- beta-Si3N4 (space group P63/m), O on N's site next to interstitial H, on the N site with 3 Si neighbours at a mean 1.73 Å, net spin 0 μB at charge +2 and 1 μB at charge +1: HISS + one-dimensional multiphonon theory with HSE06 coupling (remark: one charge is never the lowest (negative U); the pair isn't bound at some charges; the carrier changes its orbital on the way; from an extrapolated curve; near or past the s-wave limit, so it only shows fast capture; such values missed their lab check badly, and real capture can be far faster) direct non-radiative multiphonon capture cross-section for electrons at 300 K, defect initially in charge state +2 6.2e-14 cm²
- O vacancy near the interface of orthorhombic HfO2(100) on amorphous SiO2, 5.0 Å into the amorphous SiO2 from interface 1, total charge 0, reaction: Si-Si + H2O → Si-OH + H-Si: r2SCAN (remark: one path at one site in one model; may include a change elsewhere in the stack; the start differs between HSE06 and r2SCAN; not checked against measurements) ΔE_IS vs. neutral site + H2O(g) -0.36 eV
- gaseous IrH(hfac)Cl(CO), hfac: hexafluoroacetylacetonate: ωB97X-D3(BJ) μ 3.08 D
- amorphous indium gallium oxide with an atomic In:Ga ratio of 3:1, In atom (bonded to 6 O at 2.09 to 2.31 Å), defect-free, quenched sample 7: HSE06 on r2SCAN geometries (remark: such values missed their lab check, which had only other elements; a learned potential made the glass) ¹¹⁵In quadrupolar coupling constant C_Q -232 MHz
- a 2-atom Re cluster on monolayer WS2, lowest heaped or upright form: r2SCAN+rVV10 r_min(Re-Re) within the cluster 2.17 angstrom, d_min(S_surf) 2.32 angstrom, net Bader charge of the cluster 0.53 e, net Hirshfeld spin moment of the cluster 2.1 μ_B, cluster–support adhesion energy, E_adh (gas-phase cluster fixed in the adsorbed geometry as reference, positive for binding) 2.69 eV
- gas-phase formation of MoH2Cl2 and BH2Cl from MoHCl3 and BH3 via ligand exchange: ωB97X-D3(BJ) newly formed Mo–H bond distance in product 1 1.67 angstrom, first-product Mayer bond order for the newly created Mo–H bond 0.98, charge on Mo in the first product from Hirshfeld population analysis 0.56 e
- wet-chemical oxidation of silicon by an aqueous HCl/H2O2 mixture as modeled at the Si-Si bond of the SiH2F-SiH3 cluster, 3 further explicit waters, etchant at 1 mol/L, its parts already together, one-step oxidation: ωB97M-V/SMD//B3LYP-D4 (remark: this method missed its lab check; the change with temperature is unreliable) ΔG‡ at 80 °C (maximum rise in G from the reactants or any prior minimum) 103.2 kJ/mol, log10 of the pseudo-first-order Eyring rate constant per bond in s⁻¹ at 80 °C and 1 mol/L preassociated etchant -2.4
- Al2Sc (space group Fd-3m), antisite disorder, long-range order parameter 0.01, where 1 is ordered and 0 random: r2SCAN on PBEsol geometries (remark: the lattice partly rebuilt itself on relaxing; a cell changed shape, which a film might not allow) approximate percentage of the projected density of states at E_F on Sc atoms 83 %, approximate percentage of the projected density of states at E_F on Al atoms 17 %
- parallel-stacked MgCl2 (top)/PtSe2 (bottom) bilayer in the AbC BcA configuration, sites lettered from the bottom, anions in capitals, strained to a common lattice: rev-vdW-DF2 (remark: not checked against measurements) vacuum-aligned VBM (upper-side vacuum) -5.645 eV, conduction band edge E_c relative to the vacuum level on the upper side -4.364 eV
- Al-substituting Ta at the [001] symmetric tilt Σ5 (310) grain boundary in CsCl-type IrAl, one solute atom per 0.85 nm²: RPBE (remark: not checked against measurements) min E_seg vs. substitutional solute in bulk IrAl (E_seg < 0: segregation favored) -1.45 eV
- amorphous gallium zinc oxide with an atomic Ga:Zn ratio of 5:1, Ga atom (bonded to 5 O; 2.53 Å from the defect) at interstitial H (charge +1; as a hydroxyl; nearest metals Ga at 2.4 Å, Ga at 2.5 Å, Ga at 2.9 Å, Ga at 3.0 Å and Ga at 3.0 Å): r2SCAN (remark: not checked against measurements; a learned potential made the glass; without the cell's charged background, about 0.2 eV higher per unit of positive charge; with the core hole its sign may differ) initial-state Ga 1s core-level binding energy shift relative to the Ga average in the defect-free film 0.21 eV, Ga 1s binding energy shift without final-state effects, relative to the same atom in the absence of the defect 0.25 eV
- clean Si0.5Ge0.5(100) p(2x2) slab with tilted dimers, one impact of a neutral 35 eV Ar atom, incident along the normal, on a line that passes 0.80 Å from Ge at the top and 1.81 Å from Ge 1.5 Å below the top, slab at 0 K, at the moment of the greatest force on the projectile: r2SCAN molecular dynamics (remark: one trajectory, not a mean) net force on the projectile 55.2 eV/Å, projectile–nearest Ge distance 1.49 angstrom, depth of the incident particle beneath the highest host atom (negative when above) -1.07 angstrom, kinetic energy carried by the projectile 15.66 eV
- N_O defect near the interface between amorphous Al2O3 and the amorphous InGaZn4O7 beneath it, 6.4 Å into the amorphous InGaZn4O7 from interface 1: HISS (remark: one site in one model; a metastable level in HSE06; a nearby site is lower; a lower state of another sort isn't counted; includes a wider rearrangement of the stack; the same calculation in HSE06 missed its lab check) E(+5/+4) − E_V, with E_V of amorphous InGaZn4O7 1.97 eV
- O vacancy near the nitrided SiO2/4H-SiC interface (polar faces), 0.4 Å into the amorphous SiO2 from interface 1, the Si face, (0001), of 4H-SiC against nitrided SiO2, total charge 0, reaction: Si-Si + HCl → Si-Cl + H-Si: HISS + transition-state theory with a kT/h prefactor (remark: one path at one site in one model; may include a change elsewhere in the stack; not checked against measurements) common logarithm of the forward rate coefficient in s⁻¹, with zero-point correction, at 125 °C 2.4, common logarithm of the forward rate coefficient in s⁻¹, with zero-point correction, at 400 °C 6.9, zero-point-corrected log10 of the reverse reaction rate in s⁻¹ at 125 °C -12.1, zero-point-corrected log10 of the reverse reaction rate in s⁻¹ at 400 °C -1.6
- a single Mo adatom on Al(111) with Pt in a quarter of its top layer: r2SCAN+rVV10 (remark: not checked against measurements; the adatom is metastable, as it's lower once it enters or rearranges the surface; it may sink or react before it hops; a lower route may have been missed; the added element's arrangement is assumed) energy barrier for the exchange mechanism with a surface atom 0.137 eV
- GaN, nearest-neighbor B_Ga–Li_i pair, charge +1, Cs symmetry, local vibrational mode: the 5th highest of 9, in a phonon gap: r2SCAN (remark: its lab check passed, but had no case like this) harmonic wavenumber ν̃ 480 cm⁻¹, vibrational frequency in the harmonic approximation with lithium-6 rather than lithium-7 in the defect centre 492 cm⁻¹, mode wavenumber in the harmonic approximation (defect B as B-10 rather than B-11) 481 cm⁻¹
- amorphous gallium zinc oxide with an atomic Ga:Zn ratio of 1:5, Zn atom (bonded to 4 O; 3.18 Å from the defect) at interstitial H (charge -1; as H on metal; nearest metals Zn at 1.6 Å, Ga at 2.6 Å, Zn at 2.7 Å, Zn at 3.0 Å and Ga at 3.0 Å): LAK on r2SCAN geometries (remark: such values missed their lab check; a learned potential made the glass; usually not the lowest form at this charge; includes a lasting rearrangement of the glass) C_Q (e²qQ/h) of ⁶⁷Zn 14.4 MHz
- ZrO2(-111) (monoclinic, clean surface), etch step SF4(g) → F (on 1 Zr) + SF3 (on 1 O and 2 Zr) (SF4 breaking its S-F bond), 1.33 nm² cell: r2SCAN+rVV10 (remark: charges from the smooth valence density) q_Bader summed over the atoms from the gas (adsorbed product state) -0.23 e
- gas-phase dissociative ionization e⁻ + TiH(vinyl)3 → Ti(vinyl)3⁺ + H + 2 e⁻: PBE0-D3(BJ)//ωB97X-D3(BJ) (remark: not checked against measurements) thermochemical onset at 0 K 8.55 eV
- the sublimation Y2(OtBu)2(C5H5)4(s) → Y2(OtBu)2(C5H5)4(g), molecular crystal, space group P21/c, 2 formula units per primitive cell, hypothetical packing copied from the Er analogue: rev-vdW-DF2 (remark: this method missed its lab check on differences between like compounds; this functional's sublimation energies depend on the pseudopotentials) static energy of sublimation ΔE_sub, phonons and molecular vibrations excluded 172.3 kJ/mol, enthalpy change on sublimation at 298 K 168.2 kJ/mol, E(unrelaxed isolated molecule) − E(crystal per molecule) 176.0 kJ/mol, energy change on relaxing an isolated molecule from its crystal geometry -3.8 kJ/mol
- hexagonal La2O3 (space group No. 164), nearest-neighbor Al_La–Ge_La pair, charge -3, at a 4-fold site of O, C1 symmetry, local vibrational mode: the highest of 4, mainly a stretch of O-Al: RPBE at r2SCAN's lattice (remark: its lab check passed, but had no case like this) harmonic wavenumber ν̃ 712 cm⁻¹
- the reaction Mo(CH2CHCH2)Cp(CO)2* → Mo(CH2CHCH)Cp(CO)2* + H* on Mo(110) precovered with 4.6 NH per nm², 1.75 nm² cell: harmonic transition-state theory on rev-vdW-DF2 (remark: this method missed its lab check on clean surfaces' barriers; the barrier may be too high, as the path starts above the reactants' lowest state; may be too fast, as any rise to the separated fragments isn't counted) log10 of the forward rate constant in s⁻¹ at 200 °C 2.0, log10 of the forward rate constant in s⁻¹ at 300 °C 4.0, log10 of the forward rate constant in s⁻¹ at 400 °C 5.4, log10 of the reactive sticking probability at 300 °C, assuming no blocking by the layer 0.0
- amorphous indium zinc oxide with an atomic In:Zn ratio of 5:1, O atom (bonded to 3 In; 3.59 Å from the defect) at interstitial H (charge +1; as a hydroxyl; nearest metals Zn at 2.5 Å, Zn at 2.5 Å, In at 2.7 Å, In at 2.7 Å and In at 2.8 Å): LAK on r2SCAN geometries (remark: such values missed their lab check; a learned potential made the glass) ¹⁷O quadrupole coupling constant (C_Q) 4.77 MHz
- a free-standing (101) film of 6 cation layers cut from tetragonal (P42/nmc) HfO2, indexed on a 3.6 × 3.6 × 5.2 Å cell, with 2 H2O taken up on each face, doped with 2 Gd for Hf and 1 O vacancy per 45 Å² cell, dopants in the middle layers: LDA on r2SCAN+rVV10 geometries (remark: not checked against measurements; the doped film is only metastable) solution energy with chemical potentials set by bixbyite-type Gd2O3 and m-HfO2 -0.549 eV per Gd
- aqueous [WOF(OH)2(H2O)2]/[WF(OH)3(H2O)2] couple, [WOF(OH)2(H2O)2] + H⁺ + e⁻ ⇌ [WF(OH)3(H2O)2]: ωB97M-V/SMD//B3LYP-D4 with 12 explicit outer waters (remark: the method's mean absolute error on like measurements is 0.19 V) E°_red (vs. SHE) -0.93 V
- bare α-Al2O3(0001), band of the antisymmetric N-C stretch of CH3 bonded to N (the higher in wavenumber of 2 such; one mode per cell) at the reacting site after the step SiMe2(NMe2)2 → SiMe2(NMe2)* + NMe2*, 1.4 nm² cell: r2SCAN+rVV10 (remark: such values missed their lab check in r2SCAN+rVV10; other bonds also changed, which the equation doesn't show; the product may have lower forms) band position (harmonic approximation) 1190 cm⁻¹, ω_harm (D in place of H) 1183 cm⁻¹
- [VO(C6H5O7)(OH)(H2O)]⁻ in aqueous solution, octahedral, singlet, ligand bound by 1 alcohol O and 2 carboxyl O, protonated at carboxyl O; ligand, in any protonation state: citrate: B3LYP-D4/C-PCM with 12 explicit outer waters number of hydrogen bonds donated to the solute by outer-shell water molecules 7
- monoclinic Ga2O3, point defect Ni_Ga, octahedral Ga site, charge +1, no free-carrier scattering, 1e20 defects/cm³: PBEsol (partly with r2SCAN force constants) + T-matrix and Boltzmann transport (remark: the same calculation in r2SCAN missed its lab check on dopants that give free carriers; the defect's scattering is probably a little low; the change in the bonds probably reaches beyond the atoms calculated; the longest shear waves are probably too slow) mean phonon-defect scattering rate at 1 THz (force-constant perturbation only) 0.18 ns⁻¹
- AlF3, knocked-on fluorine atom, α-AlF3 structure, bonded to 2 Al, 176-atom cell at 0 K, kicked about 3° off [10-10], 49° from pointing at a bonded neighbour, on a line that passes 0.3 Å from the F atom 5.0 Å ahead, one trajectory after a recoil of 29.7 eV: PBEsol on r2SCAN geometries (remark: not checked against measurements) maximum potential energy along the trajectory relative to the perfect crystal 21.26 eV
- neutral hydrolysis of the Ge–N bond of GeF3-NHGe(OH)3 (a model cluster for the oxidized germanium nitride surface) in water, 3 further explicit waters, in pure water, associative path: r2SCAN-D4/SMD//B3LYP-D4 (remark: this method missed its lab check; the change with temperature is unreliable) log10 of the per-bond transition state theory rate in s⁻¹ at 80 °C in pure H2O 6.4, log10 of the per-bond transition state theory rate in s⁻¹ at 160 °C in pure H2O 7.7
- isolated system of one neutral osmium atom and one neutral mercury atom, lowest electronic state found, spin-unrestricted: scalar-relativistic r2SCAN number of unpaired electrons (n_α − n_β) at r = 0.45 Å 2, number of unpaired electrons (n_α − n_β) at r = 0.5 Å 0.00, number of unpaired electrons (n_α − n_β) at r = 0.8 Å 2, number of unpaired electrons (n_α − n_β) at r = 0.9 Å 2, number of unpaired electrons (n_α − n_β) at r = 1 Å 2, number of unpaired electrons (n_α − n_β) at r = 1.1 Å 2
- reaction Sc(Me-amd)Cp2* + H* → ScCp2* + HMe-amd* on Sc/Si-terminated ScSi(010) (axes c < a < b), HMe-amd: N,N'-dimethylacetamidine, Me-amd: N,N'-dimethylacetamidinate: RPBE//rev-vdW-DF2 (remark: this method puts whole depositions too far uphill; an adsorbate's ring lies on the surface, and has nearly left its metal) ΔE_rxn (species adsorbed separately) 0.51 eV